Computed values

[DFT-r2SCAN] fluorite-type PtSn2 (space group Fm-3m), -1.6% biaxial strain in the (001) plane: density of states within about 0.2 eV of the Fermi level = 0.298 states/eV per atom, mean Fermi velocity = 9.569 10⁵ m/s
[DFT-PBE] Ir2CoPdSi8 (space group R-3m): energy of formation = -0.41 eV/atom
[DFT-r2SCAN] NbSSe, two-dimensional crystal (remark: doubtful): work function = 5.96 eV
[DFT-PBE] ordered Ta0.25Nb0.75C (space group Pmmm, #47): volume = 11.2 Å³/atom
[optB88-vdW] TaWMoN3 (space group R3, #146), (0001) biaxial strain, ε∥ = +1.5%, ε⊥ = 0: density of states within about 0.2 eV of the Fermi level = 0.538 states/eV per atom, energy relative to the unstrained cell = 11.07 meV/atom, mean in-plane stress, positive in tension = 11.08 GPa
[DFT-PBEsol] In3Al3Sb3PAs2 (space group Cm), at 2 GPa: longest distance from Al to its first shell of neighbours = 2.657 Å, change in volume = -3.335 %
[DFT-PBEsol] β-Ga2O3 (space group C2/m), +3.38% shear strain between [001] and [010]: energy relative to the unstrained cell = 1.705 meV/atom, shear stress = 1.524 GPa
[DFT-PBEsol] BiAlPAs (space group P3m1, #156), fixed InAlPAs cell: lowest optical phonon at the zone centre (negative if imaginary) = -46.04 cm⁻¹
[DFT-PBE] TiVSi4 (space group Amm2, #38), fixed TiNbSi4 cell: mean distance to the nearest neighbour = 2.520 Å, mean distance from the V site to its 10 nearest neighbours = 2.668 Å
[DFT-PBE] InF3 (space group Pm-3m, #221), fixed ScF3 cell: mean electron mass = 0.43 m_e
[MACE-MPA-0 (machine-learned potential)] La2ScLuO6 (space group P4/mmm, #123): volume = 14.3 Å³/atom
[rev-vdW-DF2] ordered GeS0.5Se0.5 (space group Cc, #9): density = 4.758 g/cm³, mean distance to the nearest neighbour = 2.492 Å, lattice constant a = 7.573 Å, lattice constant b = 8.737 Å, lattice constant c = 10.81 Å, β of the conventional cell = 90.17 °